Computed values

| formula | symmetry | system | functional | remark | result |
|---|---|---|---|---|---|
| HfZrO4 | Cmmm | interstitial Ti (Ti_i) | r2SCAN with HSE06 band edges | a lower state may be missing; an unsure finite-size correction | ZPL energy for hole capture by the +3 charge state 2.88 eV; relaxation energy for hole capture in charge state +3 1.01 eV; mean phonon energy ħω for hole capture at q = +3 69 meV; lower-bound Huang-Rhys factor for capture of a hole by the defect with charge +3 14.6; classical activation barrier to radiationless hole capture at a centre of charge +3 0.87 eV; PL FWHM (300 K, hole capture, initial charge +3) 0.67 eV |
| clean (110) surface of tungsten | - | reaction HfCp(NMe2)3 → Hf(C5H5)(NMe2)2* + NMe2* (HfCp(NMe2)3 = (cyclopentadienyl)tris(dimethylamido)hafnium) at a full inhibitor layer of isopropanol (bound by iPrOH → C3H7O* + ½ H2; 4.0 per nm²), supercell area 1.48 nm², p_gas = 10 Pa | transition-state theory on r2SCAN+rVV10 | not checked against measurements; with estimated vibrations | log10 of the prefactor of the reaction from the adsorbed state in s⁻¹ at 250 °C 8.2; log10 of the forward rate constant from the adsorbed state (s⁻¹) at 250 °C -20.7 |
| K2Ni12As7 | P-6 | structure optimized with r2SCAN | LAK | - | specific Sharvin conductance, (0001) plane 0.566 ×10¹⁵ S/m²; specific Sharvin conductance, (10-10) plane 0.238 ×10¹⁵ S/m²; specific Sharvin conductance, (11-20) plane 0.237 ×10¹⁵ S/m²; specific Sharvin conductance, (10-11) plane 0.522 ×10¹⁵ S/m² |
| polar orthorhombic Pca21 phase of HfO2 in which yttrium replaces 6.25% of the cations, filling consecutive cation planes normal to c one at a time, and 1.56% of the oxygen atoms are removed for charge balance | - | σ = 0, Hf30Y2O63 simulation cell, monodomain, direction 1 = longest axis, direction 3 = +P defined from the fluorite structure | r2SCAN+rVV10 | not checked against measurements | piezoelectric modulus d33 -2.2 pm/V; piezoelectric modulus d31 -1.9 pm/V; piezoelectric modulus d32 -2.2 pm/V; piezoelectric modulus d15 -1.9 pm/V; piezoelectric modulus d24 6.7 pm/V; effective d33,f of a film clamped by its substrate, along c -3.55 pm/V |
| Pd lattice-matched in-plane to an Ir(111) substrate | - | - | rev-vdW-DF2 | the same calculation in r2SCAN+rVV10 missed its lab check on wetting | energy cost per film atom of growing monolayer 1 from strain-free bulk metal (negative when wetting is favoured) -0.33 eV; differential formation energy per atom of monolayer 2 (reference: unstrained bulk metal) -0.06 eV; differential formation energy per atom of monolayer 3 (reference: unstrained bulk metal) 0.04 eV; difference in surface energy between the 1 ML-covered and clean substrate, film atoms referenced to the bulk metal -0.82 J/m^2; E_b(1 ML) = (E_slab + N E_atom − E_ML/slab)/N 4.35 eV; energy of the substrate-capped first monolayer relative to the uncapped overlayer, per film atom 0.56 eV |
| alpha-quartz SiO2 | P3_221 | interstitial Ga diffusion, path: the lowest for long-range travel along one line, charge +3 | PBEsol | a rival form or path lies close; not checked against measurements | lowest principal component of the activation elastic dipole tensor, transition state minus the orientation average of the ground state (positive if the crystal expands) -3.9 eV; intermediate principal value of the saddle-point elastic dipole tensor relative to the orientation-averaged ground state (positive = expansive) -2.0 eV; largest principal value of the saddle-point elastic dipole tensor relative to the orientationally averaged ground-state dipole tensor (positive for lattice expansion) 2.6 eV |
| the gas-phase dissociative ionization e⁻ + B(allyl)Me2 → B(allyl)Me + CH3⁺ + 2 e⁻ | - | - | B2GP-PLYP-D3(BJ)//ωB97X-D3(BJ) | not checked against measurements | thermochemical threshold at 0 K 13.44 eV |
| amorphous phase of In-Ga-Zn-O with 3:1:2 cation stoichiometry | - | O atom (bonded to 3 In and 1 Zn; 3.33 Å from the defect) at an O vacancy holding one H (charge +1; as H on metal; the missing O was bonded to 3 In and 1 Zn; nearest metals Zn at 1.8 Å, In at 2.1 Å, In at 2.5 Å, In at 2.6 Å and Zn at 3.6 Å) | HSE06 on r2SCAN geometries | such values missed their lab check; a learned potential made the glass; the sign means little, as η is near 1 | ¹⁷O QCC (C_Q) 1.61 MHz |
| H-elimination step cyclo[C(CH2CH3)CH2CH2CH2CH]* → cyclo[C(CH2CH3)CH2CH2CHCH]* + H* on an Ru(0001) slab | - | - | RPBE//rev-vdW-DF2 | the reactant is unbound in this method, so this means little | activation energy from the adsorbed reactant 0.38 eV |
| zincblende GeSi | - | Be substitutional on Si (Be_Si), ordered host, defect in charge state -2, excluding free-carrier scattering | r2SCAN + T-matrix and Boltzmann transport | this method missed its lab check on dopants that give free carriers; the change in the bonds probably reaches beyond the atoms calculated; the real, disordered material conducts heat much less well | threshold defect concentration (10% decrease in lattice thermal conductivity κ_lat, 300 K) 3.3e+19 cm⁻³; threshold defect concentration (50% decrease in lattice thermal conductivity κ_lat, 300 K) 4e+20 cm⁻³ |
| loss of one H atom from adsorbed CHNH2 to the Mo(111) surface, leaving CNH2* and H* | - | - | harmonic transition-state theory on RPBE//rev-vdW-DF2 | - | log10 k_fwd (s⁻¹) at 200 °C 10.2; log10 k_fwd (s⁻¹) at 300 °C 10.6; log10 k_fwd (s⁻¹) at 400 °C 11.0; log10 k_b (s⁻¹ per site, unit coverages) at 300 °C 5.3 |
| indium gallium oxide (amorphous, 1 In per 2 Ga) | - | O atom (bonded to 1 In and 2 Ga; 3.08 Å from the defect) at an O vacancy (charge +2; the missing O was bonded to 1 In and 2 Ga; nearest metals Ga at 1.7 Å, Ga at 1.9 Å, In at 2.2 Å, In at 3.2 Å and Ga at 3.5 Å) | LAK on r2SCAN geometries | such values missed their lab check; a learned potential made the glass | ¹⁷O QCC (C_Q) 4.74 MHz |
| reaction Ir(C2H4)(g) → Ir(g) + C2H4(g) | - | - | r2SCAN-D4//ωB97X-D3(BJ) | not checked against measurements; includes a large, rough spin-orbit shift | ΔE_diss(0 K) 2.21 eV |
| Mo3Al | Pm-3n | interstitial Cl (Cl_i), Cl incorporated from HCl with loss of H2, at its preferred site coordinated to 3 Mo and 2 Al | r2SCAN+rVV10 on rescaled r2SCAN geometries | not checked against measurements | heat of solution without zero-point correction 7.26 eV; ΔE_sol (with r2SCAN ZPE correction) 7.28 eV |
| amorphous phase of In-Ga-Zn-O with 5:1:3 cation stoichiometry | - | Ga atom (with a share of the trapped electrons; neighbours O at 1.87, 1.88 and 1.95 Å; nearest metal Zn at 2.72 Å; 1.56 Å from the defect) at an O vacancy (charge 0; the missing O was bonded to 1 Ga and 2 Zn; nearest metals Ga at 1.6 Å, Zn at 1.7 Å, Zn at 1.8 Å, In at 3.0 Å and Ga at 3.4 Å) | r2SCAN ΔSCF | not checked against measurements; a learned potential made the glass | Ga 2p core-level binding energy shift relative to the Ga average in the defect-free film -0.01 eV |
| hexagonal La2O3 | P-3m1 | Zn substitutional on La (Zn_La), in the q = -1 charge state | r2SCAN | such values missed their lab check, which had only other elements | initial-state chemical shift of the La 3d binding energy with respect to the defect-free host, averaged over 3 atoms located 3.3 Å from the center of the defect -0.13 eV; initial-state chemical shift of the La 3d binding energy with respect to the defect-free host, averaged over 5 atoms located 3.9 Å from the center of the defect -0.03 eV |